At the r2SCAN meta-GGA level, a pair of substitutional Co and Ti atoms on the Cu sublattice of Cu (space group Fm-3m, no. 225) (supercell size: 108 sites) shows a Co–Ti separation in the most stable configuration found of 2.48 Å.